{"compound": "Ca6PdSb2", "space_group": "P-62m", "system": "P_{Sb}, sublattice concentration 1/6", "method": "r2SCAN", "substitutional energy [eV]": 0.15}
{"compound": "ordered Cd0.25Hg0.25Zn0.5Te", "space_group": "Cm", "system": "Ga_{Hg}, sublattice concentration 1/4", "method": "optB88-vdW", "remark": "doubtful: it includes the strain energy of another functional's geometry", "substitutional energy [eV]": -0.02}
{"compound": "Sc2ZnO4", "space_group": "R3m", "system": "N_{O} (site 2 of 4), sublattice concentration 1/16", "method": "LDA", "remark": "doubtful: it includes the strain energy of another functional's geometry", "substitutional energy [eV]": 5.42}
{"compound": "LaIr2Al3", "space_group": "P6/mmm", "system": "Y_{La}, sublattice concentration 1/6", "method": "MACE-MPA-0 (machine-learned potential)", "substitutional energy [eV]": -0.19}
{"compound": "ordered In0.2Ga0.2Al0.6N", "space_group": "Cm", "system": "Si_{Al} (site 2 of 3), sublattice concentration 1/9", "method": "r2SCAN+rVV10", "substitutional energy [eV]": 2.11}
{"compound": "pyrite-type SnO2", "space_group": "Pa-3", "system": "Ir substituting for Sn, 1 in 8", "method": "HSE06", "substitutional energy [eV]": 3.36}
{"compound": "HfPd2In", "space_group": "P4/mmm", "system": "Pb substituting for In, under +1.6% of biaxial strain in the (001) plane (on the ordered crystal's own axes), 1 in 8", "method": "rev-vdW-DF2", "remark": "doubtful: it includes the strain energy of another functional's geometry", "substitutional energy [eV]": 0.66}
{"compound": "V3Cu2", "space_group": "I4/mmm", "system": "Zn_{Cu}, sublattice concentration 1/10", "method": "BEEF-vdW", "substitutional energy [eV]": -0.11}
{"compound": "delta′-Ti2N", "space_group": "I41/amd", "system": "F substituting for N, 1 in 10", "method": "PET-MAD-S 1.6 (machine-learned potential)", "substitutional energy [eV]": 1.16}
{"compound": "La3Co3Sb", "space_group": "P63/m", "system": "Bi_{Sb}, sublattice concentration 1/4", "method": "PET-OMat-S (machine-learned potential)", "substitutional energy [eV]": 0.43}
{"compound": "ordered Ge0.625Si0.375", "space_group": "P-4m2", "system": "P_{Ge} (site 3 of 3), sublattice concentration 1/20", "method": "HSE06", "remark": "doubtful: it includes the strain energy of another functional's geometry", "substitutional energy [eV]": 0.78}
{"compound": "Hf5TiC3N3", "space_group": "P3m1", "system": "B substituting for N (site 2 of 3), 1 in 9", "method": "MACE-MPA-0 (machine-learned potential)", "substitutional energy [eV]": 2.40}
{"compound": "ordered AlP0.2Sb0.8", "space_group": "Cm", "system": "Ge_{P}, sublattice concentration 1/5", "method": "HSE06", "remark": "doubtful: it includes the strain energy of another functional's geometry", "substitutional energy [eV]": 1.94}
{"compound": "NbWS4", "space_group": "Cm", "system": "substitutional vanadium on the Nb site (site 1 of 2), sublattice concentration 1/6", "method": "rVV10", "substitutional energy [eV]": 0.47}
{"compound": "4H-ZnS", "system": "Co_{Zn} (site 2 of 2), sublattice concentration 1/16", "method": "r2SCAN+rVV10", "substitutional energy [eV]": 1.10}
{"compound": "argutite (GeO2)", "system": "Sn_{Ge}, sublattice concentration 1/16", "method": "r2SCAN+D3(BJ)", "substitutional energy [eV]": 0.44}
{"compound": "MgZn7S5Te3", "space_group": "Cm", "system": "Hg substituting for Zn (site 4 of 7), 1 in 14", "method": "HSE06", "substitutional energy [eV]": 1.34}
{"compound": "Mg6Pd2Cu", "space_group": "P-3m1", "system": "Fe_{Cu}, sublattice concentration 1/4", "method": "r2SCAN", "substitutional energy [eV]": 1.25}
{"compound": "BaLaTi2O6", "space_group": "P4/mmm", "system": "Y_{Ba}, sublattice concentration 1/4", "method": "MACE-MPA-0 (machine-learned potential)", "substitutional energy [eV]": 0.96}
{"compound": "Ba2V3O9", "space_group": "P21", "system": "Ge_{O} (site 7 of 9), sublattice concentration 1/18", "method": "optB86b-vdW", "remark": "doubtful: it includes the strain energy of another functional's geometry", "substitutional energy [eV]": 5.99}
{"compound": "YPtSn", "space_group": "P31m", "system": "Ta_{Y}, sublattice concentration 1/9", "method": "LDA", "remark": "doubtful: it includes the strain energy of another functional's geometry", "substitutional energy [eV]": 2.69}
{"compound": "BaAuZn2Si", "space_group": "I4mm", "system": "Al substituting for Zn, 1 in 10", "method": "HSE06", "substitutional energy [eV]": -0.28}
{"compound": "SnZnS2", "system": "Cu_{Zn} in a sheet, sublattice concentration 1/8", "method": "r2SCAN", "substitutional energy [eV]": 1.51}
{"compound": "AgBC4N4", "space_group": "P-43m", "system": "F_{C}, sublattice concentration 1/12", "method": "PBEsol", "substitutional energy [eV]": 2.12}
{"compound": "cubic ZnSe", "system": "Ge_{Zn}, sublattice concentration 1/16", "method": "PBEsol", "substitutional energy [eV]": 1.93}
{"compound": "MoAl12", "space_group": "Im-3", "system": "Nb_{Al}, sublattice concentration 1/48", "method": "PBEsol", "substitutional energy [eV]": 0.47}
{"compound": "Mo4GaGeC2", "space_group": "P-6m2", "system": "Si_{Ge}, sublattice concentration 1/4", "method": "r2SCAN+SOC", "remark": "doubtful: it includes the strain energy of another functional's geometry", "substitutional energy [eV]": -0.21}
{"compound": "TaMoFe4", "space_group": "F-43m", "system": "W_{Mo}, sublattice concentration 1/4", "method": "SevenNet-0 (machine-learned potential)", "substitutional energy [eV]": 0.07}
{"compound": "ZrCrNi4", "space_group": "F-43m", "system": "Ta_{Zr}, sublattice concentration 1/4", "method": "PBEsol", "remark": "not the ground state", "substitutional energy [eV]": 0.61}
{"compound": "Ti3Nb2C4", "space_group": "C2/m", "system": "B_{C} (next to 1 Nb and 5 Ti), sublattice concentration 1/12", "method": "r2SCAN", "substitutional energy [eV]": 1.09}
{"compound": "C15 NbCr2", "system": "Sb_{Nb}, sublattice concentration 1/8", "method": "MACE-MPA-0 (machine-learned potential)", "substitutional energy [eV]": 0.51}
{"compound": "SbS", "space_group": "P-3m1", "system": "Te_{Sb} (site 2 of 3), sublattice concentration 1/18", "method": "PET-OMat-S+D3(BJ) (machine-learned potential)", "substitutional energy [eV]": 0.97}